Simulation summary

[r2SCAN+rVV10] SrAt3 (P21/m): T_vis of a 10 nm film = 79 %
[HSE06] rhombohedral GST-124 (R3m), interstitial germanium (remark: further charges may be stable): ε(2+/0) − E_v = 0.30 eV, E_c − ε(2+/0) = 0.10 eV
[r2SCAN] Y2Au3Al6 (P-62m): gold electric field gradient (V_zz) = 6.57 ×10²¹ V/m², Au-site field-gradient asymmetry parameter = 0.76, magnitude of the Au quadrupole coupling constant = 86.9 MHz, highest NQR transition frequency for Au = 47.4 MHz
[r2SCAN with spin–orbit coupling] SrCuAs (P63/mmc) (remark: The undoped crystal's own electrons and holes change the coefficient by 10 μV/K or more up to 10¹⁹ per cm³ at 300 K, up to 10¹⁹ at 600 K and up to 10²⁰ at 900 K, and the second set's often at heavier doping and lower temperature too. Those values hang on the gap, and on giving electrons and holes the same relaxation time. r2SCAN usually makes a gap too narrow. HSE06 gives these bands a gap of 0.49 eV): Seebeck coefficient along c at zero doping and T = 600 K = -4 uV/K
[r2SCAN with spin–orbit coupling] hexagonal SrIn2 (P63/mmc) (remark: The undoped crystal's own electrons and holes change the coefficient by 10 μV/K or more up to 10²⁰ per cm³ at 300 K, up to 10²⁰ at 600 K and up to 10²⁰ at 900 K, and the second set's often at heavier doping and lower temperature too. Those values, of which some even have their sign reversed, hang on the overlap, and on giving electrons and holes the same relaxation time. r2SCAN can close a real gap. HSE06 gives these bands no gap): Seebeck coefficient along c at zero doping and T = 600 K = 2 uV/K, Seebeck coefficient along c at zero doping and T = 900 K = 0 uV/K
[r2SCAN with spin–orbit coupling] ScCo4Si2 (P42/mnm): magnetocrystalline anisotropy energy per unit volume = 1.00 MJ/m³, magnetocrystalline anisotropy (MCA) = 0.14 meV per magnetic atom, μ₀H_a = 3.4 T, magnetic hardness parameter = 1.53, theoretical maximum energy product = 107 kJ/m³
[r2SCAN with HSE06 band edges] ScF3 (Pm-3m), O on F's site, in the growth that favours it most: charge-state +2 formation energy (E_F at the VB maximum) = -1.05 eV, charge-state +1 formation energy (E_F at the VB maximum) = 0.07 eV
[r2SCAN with spin–orbit coupling] cubic Rb2MnH6 (Fm-3m): magnetocrystalline anisotropy energy per unit volume = -0.0099 MJ/m³, magnetocrystalline anisotropy (MCA) = -0.0096 meV per magnetic atom
[r2SCAN with spin–orbit coupling] orthorhombic Ca2CoIr2 (Immm): magnetocrystalline anisotropy energy per unit volume = 2.28 MJ/m³, magnetocrystalline anisotropy (MCA) = 1.4 meV per magnetic atom
[r2SCAN] hexagonal ScAuZn (P-6m2): gold electric field gradient (V_zz) = 36.7 ×10²¹ V/m², Au-site field-gradient asymmetry parameter = 0.00
[HSE06] calcium ferrite-type MgAl2O4 (Pnma), interstitial Mg (remark: further charges may be stable): ε(2+/+) − E_v = 5.34 eV, E_c − ε(2+/+) = 1.79 eV, ε(+/0) − E_v = 5.85 eV, E_c − ε(+/0) = 1.28 eV
[r2SCAN+rVV10] monoclinic PtP2S6 (C2): √⟨u²⟩ per Cartesian component for Pt at 298 K = 0.082 Å, √⟨u²⟩ per Cartesian component for P at 298 K = 0.089 Å, √⟨u²⟩ per Cartesian component for S at 298 K = 0.104 Å
[r2SCAN] rhombohedral Y2Ir3Zn (R-3m): iridium electric field gradient (V_zz) = -27.8 ×10²¹ V/m², Ir-site field-gradient asymmetry parameter = 0.82, magnitude of the Ir quadrupole coupling constant = 549 MHz, highest NQR transition frequency for Ir = 304 MHz
[r2SCAN] rhombohedral Sc2Ti3Zn2 (R3m): θ_CW = 24 K
[GW (G0W0 from r2SCAN)] double perovskite lanthanum magnesium titanate: calculated VBM–CBM gap = 5.2 eV
[r2SCAN] orthorhombic dihafnium nitride (Pnnm): lowest volume plasmon energy E_p = 17.37 eV, spectral width of the indefinite-permittivity range = 0.00 eV